DFT results

crystal & symmetry & case & functional & remark & result \\
\hline
trinickel silicide & #221 & added Mg atom, on a Ni site, having kicked out the Ni atom & r2SCAN & - & QTAIM atomic charge q(Mg) 1.61 e; atomic magnetic moment of magnesium 0.01 μ_B; relaxation volume 24.4 Å^3; shortest Mg-Ni interatomic distance 2.51 Å; shortest Mg-Si interatomic distance 2.65 Å \\
titanium disilicide & #63 & vacancy-mediated migration of Mg, on the Si site, paired with a V_Si, axes a < c < b & r2SCAN & - & net Bader charge of the Mg atom in the transition state 1.54 e; μ(Mg) at the transition state 0 μ_B; V$_{rel}$ (saddle point) 1.1 Å^3; minimum Mg-Si distance at the transition state 2.55 Å; minimum Mg-Ti distance at the transition state 2.72 Å \\
tungsten mononitride & #221 & Mg interstitial migration & r2SCAN & a structure wasn't relaxed in its final electronic state & net Bader charge of the Mg atom in the transition state 1.71 e; μ(Mg) at the transition state 0 μ_B; V$_{rel}$ (saddle point) 17.3 Å^3; minimum Mg-N distance at the transition state 1.92 Å \\
bare MgO(100) & - & surface Mg atom (bonded to 5 O, and to F of the adsorbate; 0.1 Å above the adsorbate-free surface's top heavy atom; one of 4 alike) beside the adsorbed product of the step WF6 → WF5* + F*, coverage 0.71 per nm² & r²SCAN on r²SCAN+rVV10 geometries & the product may have lower forms & initial-state Bader charge of Mg (no core hole) 1.69 e; Bader charge of Mg with the core hole (hole charge included) 2.30 e; spread of the Mg 2p3/2 initial-state shifts across like atoms (highest minus lowest) 0.44 eV \\